Crystal	Space group	Case	Method	Remark	Result
MgZn₂Se₃	P3m1	-	BEEF-vdW	-	hole mass (harmonic mean over directions) 0.302 m_e; shear modulus (Hill average) 21.83 GPa; Young's modulus (Hill average) 57.12 GPa; elastic constant C11 84.85 GPa; elastic constant C12 34.62 GPa
Pt₃Ni₃Ge₂Si	P-62m	-	DFT-r2SCAN	-	volume 13 Å³/atom
Sc₂AlGaN₄	C2/m	-	DFT-r2SCAN	-	volume 10 Å³/atom
Ca₂ZnO₃	P2₁/m	-	SevenNet-l3i5 (machine-learned potential)	-	volume 13 Å³/atom
wurtzite MgTe	P6₃mc	-	PET-MAD-S 1.6+D3(BJ) (machine-learned potential)	-	mean lattice thermal conductivity at 300 K 12.71 W/(m K); lattice thermal conductivity across the c axis at 300 K 11.88 W/(m K); lattice thermal conductivity along the c axis at 300 K 14.38 W/(m K); mean lattice thermal conductivity at 300 K with a single isotope of each element 13.21 W/(m K)
NbSnS₂Se₂	P-3m1	(0001)-plane biaxial strain: +2.4%	optB88-vdW	-	density of states within about 0.2 eV of the Fermi level 0.425 states/eV per atom
SrC₆	R-3m	-	DFT-PBEsol	-	formation energy -0.1 eV/atom
AgCNS	R3m	+1.5% strain along [1-100], no Poisson relaxation	DFT-PBEsol	-	static dielectric constant 6
KSnH	Ama2	(001)-plane biaxial strain: -2%	DFT-HSE06	-	calculated band gap 0.9 eV
CoAlRuCu	I4/mmm	-	r2SCAN+rVV10	-	formation energy -0.2 eV/atom
Ir₂SbAsTe₂	Pm	-	DFT-HSE06	doubtful	calculated band gap 0.3 eV
In₃GaP₃As	Amm2	(001)-plane biaxial strain: +2%	DFT-HSE06	-	calculated smallest direct gap 1.005 eV; energy relative to the unstrained cell 6.118 meV/atom; mean in-plane stress, positive in tension 1.924 GPa